Al₃PtRu₂ (space group P4/mmm) by HSE12 => calculated band gap 0.00 eV